When Re_4 cluster on the clean GaAs(110) surface (unreacted with the surface) is calculated with r2SCAN+rVV10 (remark: this method missed its lab check; may include a change of the surface itself; an atom lies within the surface; rests on an intact structure that is metastable against reacting with the surface; the flat form isn't level), the energy of the heaped or upright form less the flat-lying form is 1.02 eV.
We ran r2SCAN+rVV10 on the Pd_5 cluster on the clean wurtzite ZnO(10-10) surface (unreacted with the surface) (remark: this method missed its lab check; the flat form isn't level) and found that its energy of the heaped or upright form less the flat-lying form is -0.18 eV.
We ran r2SCAN+rVV10 on a 4-atom Au cluster on bare RuO2(110) (unreacted with the surface) (remark: this method missed its lab check; the slab's magnetism may be an artefact) and found that its energy of the heaped or upright form less the flat-lying form is 0.35 eV.
When a 4-atom Au cluster on Mo(110), with half a layer of O in threefold hollows (2×1) (unreacted with the surface) is calculated with PBEsol (remark: the same calculation in r2SCAN+rVV10 missed its lab check; a larger cell may hold a lower, longer shape), the energy of the heaped or upright form less the flat-lying form is -1.17 eV.
We ran PBEsol on Mg_3/C54-TiSi2(001) (bare) (unreacted with the surface) (remark: the same calculation in r2SCAN+rVV10 missed its lab check; rests on an intact structure that is metastable against reacting with the surface; the thin slab distorts; the surface is metastable, as it has a lower form) and found that its energy of the heaped or upright form less the flat-lying form is 1.47 eV.
We ran RPBE on 5-atom Ag cluster on the Rh(111) surface (unreacted with the surface) (remark: the same calculation in r2SCAN+rVV10 missed its lab check) and found that its energy of the heaped or upright form less the flat-lying form is 0.50 eV.
We ran HSE06+D3(BJ)//r2SCAN+rVV10 on monolayer MoTe2 with an adsorbed Mo_2 cluster (unreacted with the surface) (remark: the same calculation in r2SCAN+rVV10 missed its lab check; the cluster lies on the sheet's other side; rests on an intact structure that is metastable against reacting with the surface) and found that its energy of the heaped or upright form less the flat-lying form is -0.85 eV.
When an adsorbed Sn 5-mer on O-modified W(110) (2×1 adlayer, θ = 1/2, threefold-coordinated sites) (unreacted with the surface) is calculated with r2SCAN+rVV10 (remark: this method missed its lab check; the flat form isn't level), the energy of the heaped or upright form less the flat-lying form is 0.77 eV.
When a cluster of 2 rhenium atoms on a silanized, (101)-oriented α-cristobalite SiO2 substrate with 2.4 trimethylsilyloxy and 2.4 OH groups per square nanometre (unreacted with the surface) is calculated with HSE06+D3(BJ)//r2SCAN+rVV10 (remark: the same calculation in r2SCAN+rVV10 missed its lab check; may include a change of the surface itself; an atom lies within the surface; rests on an intact structure that is metastable against reacting with the surface), the energy of the heaped or upright form less the flat-lying form is -0.44 eV.
We ran r2SCAN+rVV10 on a 6-atom Pd cluster on clean beta-phase Si3N4(0001) (unreacted with the surface) (remark: this method missed its lab check; a larger cell may hold a lower, longer shape; the surface is metastable, as it has a lower form; the flat form isn't level) and found that its energy of the heaped or upright form less the flat-lying form is 1.93 eV.
When a 2-atom Cu cluster on θ-TaN(0001) with a full layer of NH in the sites of the next N (unreacted with the surface) is calculated with PBEsol (remark: the same calculation in r2SCAN+rVV10 missed its lab check; an idealized termination), the energy of the heaped or upright form less the flat-lying form is 0.22 eV.
We ran r2SCAN+rVV10 on a 4-atom Fe cluster on bare WC(0001), ending in W (unreacted with the surface) (remark: this method missed its lab check) and found that its energy of the heaped or upright form less the flat-lying form is 1.76 eV.